optB86b-vdW run on Bi3SbSeTe5 (R3m, no. 160), As-on-Se substitution (AsSe), 1/4 substitution (remark: doubtful: it includes the strain energy of another functional's geometry) finished: substitution energy = 1.05 eV
DFT-PBEsol run on Au5Sn4 (I4/m, no. 87), (001) face, thickness t = 4.1 Å finished: average nearest-neighbor distance ⟨d_NN⟩ = 2.685 Å, distance between the top and bottom atomic planes of the slab = 2.988 Å, closest atom–atom distance = 2.663 Å
DFT-r2SCAN run on Pd8SbTe2, (100)-cut slab, ca. 7 Å thick, in the ordered crystal's own setting, outermost Te sites occupied by S finished: work function Φ = 4.80 eV
DFT (LDA) run on MgLaGa2Al (I-4m2, no. 119) finished: density of electronic states g(E) within roughly 0.4 eV on either side of the Fermi level = 0.407 states/eV per atom